Simulation summary

Al2GaPAs2 [I-4m2, no. 119], biaxial ε∥ = +2%, (001) plane
functional: DFT-r2SCAN
wavenumber of the lowest-lying optical phonon at the Brillouin zone centre (negative if imaginary): 98.23 1/cm

GaTi2 [P63/mmc, no. 194], at a pressure of 7.5 GPa
functional: PET-OMat-S (machine-learned potential)
wavenumber of the lowest-lying optical phonon at the Brillouin zone centre (negative if imaginary): 85.62 1/cm

HfLi2N2 [P-3m1, no. 164]
functional: MS2
wavenumber of the lowest-lying optical phonon at the Brillouin zone centre (negative if imaginary): 190.0 1/cm

AlN, 2D sheet
functional: DFT-PBEsol
wavenumber of the lowest-lying optical phonon at the Brillouin zone centre (negative if imaginary): 414.5 1/cm

Co5Rh2Ru2Ta3 [Pmm2, no. 25]
functional: MACE-MPA-0 (machine-learned potential)
wavenumber of the lowest-lying optical phonon at the Brillouin zone centre (negative if imaginary): 83.04 1/cm

Sb2Te3, sheet
functional: PET-MAD-S 1.6 (machine-learned potential)
wavenumber of the lowest-lying optical phonon at the Brillouin zone centre (negative if imaginary): 46.51 1/cm

GeSi5C5Sn [R3, no. 146], +2% biaxial strain parallel to (0001), zero out-of-plane strain
functional: DFT-PBE
wavenumber of the lowest-lying optical phonon at the Brillouin zone centre (negative if imaginary): 136.6 1/cm
relative permittivity εr (electronic contribution, averaged over directions): 9.624
n_avg (long-wavelength limit, mean over directions): 3.102

GaTe, 2D sheet, cell parameters taken from GaSe
functional: DFT-r2SCAN
wavenumber of the lowest-lying optical phonon at the Brillouin zone centre (negative if imaginary): 45.49 1/cm